Calculated properties

At the DFT (PBEsol) level, CaPdAs (space group #109) shows a ΔEf of -0.97 eV atom⁻¹.

At the Boltzmann equation in PET-MAD, on a structure that the potential relaxed and DFT didn't level, CaGaF5 (space group C2/c) (temperature: 300) shows a relative coherence contribution to the lattice thermal conductivity at 300 K (BTE, machine-learned potential) of 28 %, a 4ph share of the total scattering rate of heat-carrying phonons at 300 K (phonon BTE with an ML potential) of 21 % and a mean free path above which phonons carry half of the heat at 300 K (Boltzmann transport, machine-learned potential) of 2.4 nm.

At the r2SCAN+D4 level, Al2GeSe3Br2 (space group #164) shows a computed VBM–CBM gap of 0.00 eV.

At the DFT (r2SCAN) level, Ca2ScNbO6 (space group P21/c) shows a density of 4.28 g/cm³, an E_hull (compound itself excluded from the hull) of -25 meV/atom and an atomization energy per atom of 6.59 eV atom⁻¹.